Within ωB97X-D3(BJ), gaseous ReOCl (name: chlorooxorhenium) is found to have an interatomic distance d(Re-O) of 1.657 angstrom, an interatomic distance d(Re-Cl) of 2.219 angstrom and a Cl-Re-O bond angle of 134 degrees.
Within PBE0-D3(BJ), gaseous ReO3(NEtMe) is found to have a coordination bond length Re-O, central atom to ligand of 1.697 angstrom, a coordination bond length Re-N, central atom to ligand of 1.895 angstrom, an IAO atomic charge at the Re centre of 2.02 e and a QTAIM charge on the central Re of 2.85 e.